Computed values

ordered Al₀.₇₅Ga₀.₂₅P₀.₅Sb₀.₅ (space group C2) | DFT-HSE06 | density ρ 3.876 g/cm³ | average nearest-neighbor distance ⟨d_NN⟩ 2.453 angstrom | a 12.92 angstrom | lattice parameter b 5.818 angstrom | lattice parameter c 5.819 angstrom | lattice parameter β (conventional cell) 116.7 °
ordered Zr₀.₅Ti₁.₅NS (space group P3m1) | DFT-r2SCAN | density ρ 5.276 g/cm³ | average nearest-neighbor distance ⟨d_NN⟩ 2.247 angstrom | a 3.248 angstrom | lattice parameter c 11.26 angstrom | mean bond length between the N site and its 6 nearest neighbours 2.165 angstrom
Ga2Te3 (space group Cc) | DFT-r2SCAN | density ρ 5.379 g/cm³ | average nearest-neighbor distance ⟨d_NN⟩ 2.601 angstrom | a 12.75 angstrom | lattice parameter b 7.320 angstrom | lattice parameter c 8.010 angstrom | lattice parameter β (conventional cell) 120.4 °; vs expt.: Ga2Te3 (α, F-43m): density = 5.57 g/cm³ (300 K)
La₃Y₂LuSb₃Bi₃ (space group Cm) | DFT-r2SCAN | density ρ 7.379 g/cm³ | average nearest-neighbor distance ⟨d_NN⟩ 3.155 angstrom | a 7.867 angstrom | lattice parameter b 13.62 angstrom | lattice parameter c 7.848 angstrom | lattice parameter β (conventional cell) 109.5 °
RuPb₂ (space group I4/mcm) | DFT-r2SCAN | density ρ 13.09 g/cm³ | average nearest-neighbor distance ⟨d_NN⟩ 2.886 angstrom | a 6.642 angstrom | lattice parameter c 5.931 angstrom | mean bond length between the Pb site and its 15 nearest neighbours 3.346 angstrom
SrLaAg₂P₂ (space group P-3m1) | DFT-r2SCAN | density ρ 6.072 g/cm³ | average nearest-neighbor distance ⟨d_NN⟩ 2.760 angstrom | a 4.350 angstrom | lattice parameter c 8.415 angstrom | mean bond length between the P site and its 3 nearest neighbours 2.512 angstrom
Na2Au2Se3S (space group Amm2) | DFT-r2SCAN | density ρ 6.170 g/cm³ | average nearest-neighbor distance ⟨d_NN⟩ 2.625 angstrom | a 3.577 angstrom | lattice parameter b 10.37 angstrom | lattice parameter c 10.28 angstrom | mean bond length between the Na site and its 14 nearest neighbours 3.423 angstrom
Zn₂TiSnO₆ (space group R3) | DFT-HSE06 | density ρ 6.108 g/cm³ | average nearest-neighbor distance ⟨d_NN⟩ 1.952 angstrom | a 5.178 angstrom | lattice parameter c 13.81 angstrom | mean bond length between the Sn site and its 6 nearest neighbours 2.063 angstrom
SrPtSn (space group P4/nmm) | DFT-r2SCAN | density ρ 8.213 g/cm³ | average nearest-neighbor distance ⟨d_NN⟩ 2.913 angstrom | a 4.746 angstrom | lattice parameter c 7.207 angstrom | mean bond length between the Pt site and its 4 nearest neighbours 2.739 angstrom
TaCo2Ru (space group P4/mmm) | DFT-r2SCAN | density ρ 13.10 g/cm³ | average nearest-neighbor distance ⟨d_NN⟩ 2.616 angstrom | mean Co–neighbor distance (12 nearest neighbors) 2.617 angstrom | mean Ru–neighbor distance (12 nearest neighbors) 2.617 angstrom
LaNiP (space group I4₁md) | DFT-r2SCAN | density ρ 6.633 g/cm³ | average nearest-neighbor distance ⟨d_NN⟩ 2.553 angstrom | a 4.064 angstrom | lattice parameter c 13.86 angstrom | mean bond length between the P site and its 3 nearest neighbours 2.328 angstrom
In5AlAs6 (space group P-4m2) | DFT-r2SCAN | density ρ 5.295 g/cm³ | average nearest-neighbor distance ⟨d_NN⟩ 2.601 angstrom | a 4.267 angstrom | lattice parameter c 18.10 angstrom | mean bond length between the As site and its 4 nearest neighbours 2.614 angstrom